First-principles data

crystal, symmetry, system, method, result
SrZnOS, "P63mc, No. 186", (10-10) surface plane, r2SCAN meta-GGA, surface energy per unit area 0.58 J m-2
Pb6GeO8, "F-43m, No. 216", -, r2SCAN meta-GGA, ion-clamped dielectric constant (r²SCAN) 4.58
Ag2HgSnTe2S2, "C2, No. 5", -, "the study of doping limits (r²SCAN+rVV10, against HSE06's band edges)", CBM energy minus n-type Fermi-level pinning energy -0.09 eV; p-type pinning energy relative to the VBM 0.20 eV
Ca2CoRu3B4, P-4m2, -, r2SCAN meta-GGA, calculated density 5.44 g/cm³; energy relative to competing phases 27 meV/atom; cohesive energy 5.63 eV/atom; density of states at the Fermi energy 0.34 per eV per atom